Computed values

Compound  Space group  System  Functional  Remark  Result
(111) surface of germanium with every outermost atom terminated by a single hydrogen atom  -  etch step (*Ge)3GeH + MeOH(g) → (*Ge)3Ge(OCH3) + H2(g) (MeOH replacing H), cell area 1.25 nm²  r2SCAN+rVV10  -  r(Ge–O) (newly formed bond, product) 1.80 angstrom
polar Pca2_1 Hf₀.₅Zr₀.₅O₂(001) slab between the (111) faces of two copper electrodes shorted together  -  8 cation planes thick, ordered alloy, fcc Cu strained to fit the film, abrupt single-domain model, polarization counted from cubic fluorite, polarized from bottom to top, with one O moved from the film's outermost layer into the electrode at the top interface, one per 79 Å², neutral cell, planes counted from the interface that the polarization points away from  r2SCAN+rVV10  not checked against measurements  average cation charge from Bader analysis in cation layer 1 2.59 e; average cation charge from Bader analysis in cation layer 2 2.67 e; average cation charge from Bader analysis in cation layer 3 2.67 e; average cation charge from Bader analysis in cation layer 4 2.68 e; average cation charge from Bader analysis in cation layer 5 2.68 e; average cation charge from Bader analysis in cation layer 6 2.68 e
InP  -  molybdenum dopant on an indium site (Mo_{In}), total spin moment of 2 μB in the +1 charge state and 1 μB in the 0 charge state  DD-r2SCAN + one-dimensional multiphonon theory with HSE06 coupling  other routes probably dominate; such values missed their lab check badly, and real capture can be far faster  direct multiphonon electron capture cross-section at room temperature, charge state +1 2.8e-21 cm²
cyclo[CCHCHCHCHCH]* → cyclo[CCCHCHCHCH]* + H* on the Si-terminated (110) surface of Mo₅Si₃  -  -  RPBE//rev-vdW-DF2  not checked against measurements  ΔEr (each adsorbed species calculated separately) -0.46 eV
HfS₂-supported HfSSe layer (S-Hf-Se upward) in AbC BaC registry  -  stacking listed bottom to top, anions in uppercase, layers strained to a common in-plane lattice constant  HSE06 on r2SCAN+rVV10 geometries  not checked against measurements  energy of the valence band top at the Gamma point measured from the vacuum level above -6.285 eV; layer-projected weight of the valence band maximum (VBM) on layer 1 from the bottom 0.00 %; layer-projected weight of the valence band maximum (VBM) on layer 2 from the bottom 100 %; M-point conduction-band minimum (CBM) measured from the upper-surface vacuum level -4.937 eV; wavefunction weight on layer 1 from the bottom at the conduction band edge Ec 90 %; wavefunction weight on layer 2 from the bottom at the conduction band edge Ec 10 %
a-Ga-Zn-O (cation ratio Ga:Zn = 1:1)  -  Zn atom (bonded to 4 O at 1.91 to 2.08 Å), pristine, quenched model 4  r2SCAN with semicore states  such values missed their lab check; a learned potential made the glass  nuclear quadrupole coupling constant C_Q of ⁶⁷Zn 23.9 MHz
GaN  -  pair made of a zinc dopant on a gallium site and a cadmium dopant on a gallium site (Zn_{Ga}–Cd_{Ga}), charge 0, spin 1, about C1 symmetry, nucleus: N with 2 Ga at 1.91 to 1.93 Å, 1 Zn at 2.02 Å and 1 Cd at 2.17 Å, with the most spin  HSE06  -  smallest-magnitude principal value of the ¹⁴N hyperfine tensor -1.18 MHz; principal component of A(¹⁴N) with the second-largest magnitude -4.02 MHz; principal ¹⁴N hyperfine coupling constant of largest magnitude 35.6 MHz; core spin-polarisation contribution to the ¹⁴N Fermi contact term -14.5 MHz
a-Ga-Zn-O (cation ratio Ga:Zn = 1:5)  -  Ga atom (bonded to 4 O; 3.16 Å from the defect) at an O vacancy holding one H (charge +1; as H on metal; the missing O was bonded to 1 Ga and 2 Zn; nearest metals Ga at 1.7 Å, Zn at 1.9 Å, Zn at 2.1 Å, Ga at 3.2 Å and Zn at 3.2 Å)  r2SCAN  not checked against measurements; a learned potential made the glass; without the cell's charged background, about 0.2 eV higher per unit of positive charge; with the core hole its sign may differ  initial-state Ga 1s core-level binding energy shift relative to the Ga average in the defect-free film 0.33 eV; Ga 1s binding energy shift in the initial-state approximation, relative to the same atom without the defect 0.24 eV
amorphous InGaZnO_x (In/Ga/Zn molar ratio 3/2/1)  -  O atom (neighbours Zn at 1.95 Å (which has 5 O), In at 2.15 Å (5 O), In at 2.17 Å (5 O), In at 2.22 Å (6 O)), defect-free quenched configuration #8, spectral broadening 1 eV, measured ZnO peak used as the energy calibration standard  r2SCAN with half a core hole  such values missed their lab check; a learned potential made the glass  rising-edge energy at 0.25 Mb in the O K-edge absorption spectrum 531.98 eV; center of gravity of the O K-edge absorption from 528 to 548 eV 538.50 eV; 1st peak energy in O K-XANES (of 3 peaks) 534.1 eV; energy of the 2nd of 3 maxima in the oxygen K-edge X-ray absorption spectrum 536.9 eV; oxygen K-edge NEXAFS peak position (3rd peak out of 3) 539.0 eV
O vacancy near the amorphous SiO₂/β-Ga₂O₃(-201) interface  -  β-Ga₂O₃ side of interface 2, 0.9 Å deep, site bound to 3 Ga atoms  HSE06  one site in one model; not converged with the cell's size; this method missed its lab check  U_eff = E(q+1) + E(q−1) − 2E(q) at q = +1 -0.99 eV
amorphous Al2O3 on amorphous In3GaZn2O8  -  Ga atom (bonded to 5 O at 1.84 to 2.11 Å; 3.0 Å from the defect's centre; at the interface) at an O vacancy with added N (charge +3; spin moment 2 μB; 1.1 Å into the amorphous In3GaZn2O8 from the interface) in a stack  PBEsol ΔSCF on HSE06 geometries  atoms' shifts narrowly missed their lab check; one small model of the interface; the mean of any spin-split line; includes a wider rearrangement of the stack; atoms move off their sites  Ga 2p chemical shift from the average binding energy in the bulk-like region of the amorphous In₃GaZn₂O₈ in the absence of the defect 1.04 eV
bare Pt(111)  -  reaction NMe2* → NMe* + CH3* (ligand's decomposition on a metal; following HNMe2 → NMe2* + H), 1.07 nm² cell  transition-state theory on r2SCAN+rVV10  not checked against measurements; its electronic state is in doubt  common logarithm of the rate constant in s⁻¹ for going from the path's initial state over the barrier at 100 °C -9.7; common logarithm of the rate constant in s⁻¹ for going from the path's initial state over the barrier at 200 °C -4.8; common logarithm of the rate constant in s⁻¹ for going from the path's initial state over the barrier at 300 °C -1.6; common logarithm of the rate constant in s⁻¹ for going from the path's initial state over the barrier at 400 °C 0.7
SiO₂(101) (α-cristobalite, 4.9 single silanols/nm²)  -  band of the O-H stretch of OH bonded to Hf (the 2nd highest in wavenumber of 3 such; one mode per cell) at the reacting site before the step Hf-O-H* + SiMe3(NMe2) → Hf-O-SiMe3* + HNMe2 (earlier: HfCl4 binds at O-H and loses Cl as HCl, then H2O replaces the grafted group's Cl with OH, releasing HCl (three times)), 1.6 nm² surface cell  r2SCAN+rVV10  such values missed their lab check in r2SCAN+rVV10  harmonic frequency ω 3852 cm^-1; anharmonic frequency (Morse estimate) 3667 cm^-1; harmonic vibrational frequency upon H-to-D isotopic substitution 2806 cm^-1
4H-SiC  -  vanadium dopant on a carbon site, Wyckoff site 2a, coordination number 4 with Si ligands, mean distance 1.89 Å, each chemical potential equal to the energy per atom of the pure element  HSE06  a hybrid suits this metal reservoir poorly; not checked against measurements  formation energy in the +3 charge state with the Fermi level at the valence band maximum 2.87 eV; formation energy in the +2 charge state with the Fermi level at the valence band maximum 3.49 eV; formation energy in the +1 charge state with the Fermi level at the valence band maximum 4.72 eV; formation energy in the 0 charge state with the Fermi level at the valence band maximum 6.54 eV
a-Si₃N₄ with 4.3 NH₂/nm² and 4.3 NH/nm²  -  O atom (in a molecule with no bond to the surface; bonded to H and C; donating an H bond to O) of intact adsorbed hexafluoroacetylacetone (enol), 0.86 nm⁻² coverage  r2SCAN on r2SCAN+rVV10 geometries  one small patch, and a learned potential made the glass; the surface is metastable, as it has a lower form; at best metastable, as a reacted form is lower  O Bader charge (ground state) -1.27 e
layered hexagonal Al₀.₇₅Sc₀.₂₅N (layers constrained to be planar) co-doped with 8.33% Ti on the cation sublattice and 8.33% C on the anion sublattice  -  zero stress, one Al₃₂Sc₁₂Ti₄C₄N₄₄ special quasirandom structure (SQS)  PBEsol  not checked against measurements  energy referenced to the wurtzite polymorph 51.6 meV per formula unit
the reaction HfCp2Cl2* + Si* → HfCp2Cl* + SiCl* on Si-terminated HfSi(210) (axes b < c < a)  -  -  harmonic transition-state theory on r2SCAN+rVV10//rev-vdW-DF2  the same calculation in rev-vdW-DF2 missed its lab check on barriers; only an estimate, as no saddle converged  log10 of the forward rate constant in s⁻¹ at 200 °C, per site at unit coverages 4.1; log10 of the forward rate constant in s⁻¹ at 300 °C, per site at unit coverages 5.5; log10 of the forward rate constant in s⁻¹ at 400 °C, per site at unit coverages 6.5; log10 of the backward rate constant in site⁻¹ s⁻¹ at 300 °C and unit coverages 11.2
amorphous In-Zn oxide (In:Zn = 2:1)  -  Zn atom (bonded to 4 O; 2.43 Å from the defect) at interstitial H (charge +1; as a hydroxyl; nearest metals Zn at 2.4 Å, In at 2.6 Å, In at 2.8 Å, In at 2.9 Å and In at 3.0 Å)  HSE06 on r2SCAN geometries  such values missed their lab check; a learned potential made the glass; the structure isn't a minimum in HSE06  nuclear quadrupole coupling constant C_Q of ⁶⁷Zn -19.0 MHz
CHCHCCHCHCHCC* → CHCHCCCHCHCC* + H* on Rh(100)  -  -  harmonic transition-state theory on RPBE//rev-vdW-DF2  a much lower path may exist  decadic logarithm of the forward rate coefficient in s⁻¹ at 200 °C 4.7; decadic logarithm of the forward rate coefficient in s⁻¹ at 300 °C 6.3; decadic logarithm of the forward rate coefficient in s⁻¹ at 400 °C 7.5; log10 of the backward rate constant in site⁻¹ s⁻¹ at 300 °C and unit coverages 5.2
initially bare (100) surface of NbN after N→O exchange of 7.7 per nm²  -  reaction N(surface) + 1/2 O2(g) → O(surface) + 1/2 N2(g), 0.78 nm² supercell  RPBE//r2SCAN+rVV10  not checked against measurements; a rebuilt layer, which a real surface needn't reach  average reaction energy from zero to this coverage -2.08 eV
Ir  Fm-3m, No. 225  random distribution of Mo on the Ir sublattice, defect-to-lattice-site ratio 2.9:100, frozen ions, orientationally averaged  PBEsol + Kubo-Greenwood  spin-orbit coupling, which is left out, would probably raise it  electrical resistivity in the T → 0 limit 5.0 μΩ cm; ρ_res/c (c = defect concentration) 1.7 μΩ cm per % of sites
overlayer of Cl adatoms on the Al/Cu-terminated θ-phase CuAl₂(101) surface  -  supercell area of 1.41 nm²  optB88-vdW//rev-vdW-DF2  not checked against measurements; the surface itself rearranges  ΔEf per adsorbate at 7.1 nm^-2 vs. Cl₂(g), mean -2.28 eV; ΔEf per adsorbate at 8.5 nm^-2 vs. Cl₂(g), mean -2.21 eV; ΔEf per adsorbate at 9.9 nm^-2 vs. Cl₂(g), mean -2.15 eV
O vacancy complexed with NH near the m-HfO₂(001)/a-SiO₂ heterointerface  -  located in the monoclinic-phase HfO₂, 0.7 Å off interface #1  r2SCAN  one site in one model; shallow levels aren't counted; the passivant doesn't stay bonded at the defect; the defect moves or rebonds away from this site  stable charge state with the Fermi level at the VBM of monoclinic HfO₂ 4 e; stable charge with the Fermi level at the CBM of monoclinic HfO₂ -2 e
aqueous cleavage of the Ti-N bond of Ti(OOH)(OH)2-NHTi(OH)3 (a cluster model of titanium nitride in peroxide) by H3PO4  -  3 additional explicit waters, etchant concentration 1 mol/L, via initial coordination of the entering group to the metal  ωB97M-V/SMD//B3LYP-D4  this method missed its lab check; includes the metal's uptake of water; the metal may hold too few waters; forms with a further bridge, which can be much lower, were left out  electronic energy of the reactant complex relative to the isolated reactants -140.7 kJ/mol; Eel(TS1, Ti-O formation) − Eel(separated reactants) -111.1 kJ/mol; INT electronic energy vs. separated reactants (non-water ligand added to metal, target bond unbroken) -132.2 kJ/mol; E_elec(TS2, Ti–N breaking and H transfer) − E_elec(separated reactants) -93.5 kJ/mol; product complex (PC) electronic energy relative to infinitely separated reactants -238.6 kJ/mol